Computed values

Ag₂SnCl₆ in Pnnm, temperature: 900, bands: hse06, carriers: holes, doping: 19
functional: perturbation theory (r2SCAN)
high-frequency dielectric constant used as input to AMSET: 3.6